First-principles data

With HSE12s, we obtain for a slab cut parallel to the (010) plane of YPtAg (≈14-Å-thick layer with the outermost Y substituted by Lu, indices in the ordered crystal's lattice basis) an average DOS within approximately ±0.2 eV of the Fermi level of 0.350 states/eV per atom.
With DFT-r2SCAN, we obtain for a (001)-oriented LaFeAl₄ surface (#51) (13.8-Å-thick slab) an average DOS within approximately ±0.2 eV of the Fermi level of 0.635 states/eV per atom.
With WC, we obtain for SrMg₂Ag (#63) an average DOS within approximately ±0.2 eV of the Fermi level of 0.590 states/eV per atom.
With MS-B86bl, we obtain for a (10-10)-oriented WCr₂ surface (#194) (12.4-Å-thick slab) an average DOS within approximately ±0.2 eV of the Fermi level of 1.140 states/eV per atom.
With DFT-HSE06, we obtain for WMo₂Cr (#99) an average DOS within approximately ±0.2 eV of the Fermi level of 0.324 states/eV per atom and a Fermi velocity averaged over the Fermi surface of 4.589 10⁵ m/s.
With DFT-PBEsol, we obtain for a (110) film of ScPt2In (about 9 Å thick, with Mg for the outermost In) (remark: doubtful) an average DOS within approximately ±0.2 eV of the Fermi level of 0.542 states/eV per atom.
With TASK, we obtain for a 2D sheet of Hf₃VSe₆Te₂ (#6) (thickness of 2 layers) an average DOS within approximately ±0.2 eV of the Fermi level of 0.405 states/eV per atom, a spin polarization near the Fermi level of 70.21 % and a maximum local spin moment of 1.957 μB.
With DFT-r2SCAN, we obtain for a (11-20)-oriented BaIr₂PdGa₄ surface (#166) (10.6-Å-thick slab) (remark: doubtful) an average DOS within approximately ±0.2 eV of the Fermi level of 0.466 states/eV per atom.
Calculations on MgTi2C (R-3m) with r2SCAN+D3(BJ) yield an average DOS within approximately ±0.2 eV of the Fermi level of 0.521 states/eV per atom and a Fermi velocity averaged over the Fermi surface of 2.913 10⁵ m/s.
With r2SCAN+SOC, we obtain for Sr₂AuAl (#160) an average DOS within approximately ±0.2 eV of the Fermi level of 0.769 states/eV per atom.
Calculations on a (110) film of NbAu2Ag (about 8 Å thick, with Li for the outermost Ag) with SOGGA (remark: doubtful) yield an average DOS within approximately ±0.2 eV of the Fermi level of 0.895 states/eV per atom.
Calculations on a (110)-oriented Ru₄Pt₃ surface (#139) (3.8-Å-thick slab) with DFT-r2SCAN yield an average DOS within approximately ±0.2 eV of the Fermi level of 1.445 states/eV per atom.
With vdW-DF-cx, we obtain for Na₆CdGe₂ (#12) an average DOS within approximately ±0.2 eV of the Fermi level of 0.116 states/eV per atom.
Calculations on a (100)-oriented PtPd₆Au₂ surface (#12) (16.7-Å-thick slab) with DFT-r2SCAN yield an average DOS within approximately ±0.2 eV of the Fermi level of 1.507 states/eV per atom.
Calculations on IrNi₂Sb₆ (#162) with DFT-r2SCAN yield an average DOS within approximately ±0.2 eV of the Fermi level of 0.283 states/eV per atom.
With DFT-r2SCAN, we obtain for a (010)-oriented Y₃CoTe surface (#11) (11.6-Å-thick slab) an average DOS within approximately ±0.2 eV of the Fermi level of 0.748 states/eV per atom.
Calculations on a (110)-oriented WFe₅Al₄ surface (#123) (8.1-Å-thick slab) with DFT-HSE06 yield an average DOS within approximately ±0.2 eV of the Fermi level of 0.312 states/eV per atom, a spin polarization near the Fermi level of -14.99 % and a maximum local spin moment of 2.957 μB.
Calculations on HfTi₃Mn₂ (#123) with HISS yield an average DOS within approximately ±0.2 eV of the Fermi level of 0.629 states/eV per atom.
Calculations on TaWSi₄ (#123) with DFT-PBEsol yield an average DOS within approximately ±0.2 eV of the Fermi level of 0.214 states/eV per atom.
With DFT-PBEsol, we obtain for the (10-10) surface of Zr2MoB6 (P6/mmm) (18.6 Å film) an average DOS within approximately ±0.2 eV of the Fermi level of 0.406 states/eV per atom.
With rev-vdW-DF2, we obtain for a 2D sheet of NbMo₃S₈ (#8) (1L) an average DOS within approximately ±0.2 eV of the Fermi level of 0.283 states/eV per atom.
Calculations on a slab cut parallel to the (10-10) plane of Zr₆VGa₂ (≈13-Å-thick layer with the outermost Ga substituted by Sn, indices in the ordered crystal's lattice basis) with DFT-PBEsol yield an average DOS within approximately ±0.2 eV of the Fermi level of 1.187 states/eV per atom.
With DFT-PBEsol, we obtain for a (100)-oriented Ir₃Rh surface (#139) (9.5-Å-thick slab) an average DOS within approximately ±0.2 eV of the Fermi level of 1.150 states/eV per atom.
With DFT-r2SCAN, we obtain for a (010)-oriented La₅YAs₆ surface (#12) (6.4-Å-thick slab) an average DOS within approximately ±0.2 eV of the Fermi level of 0.461 states/eV per atom.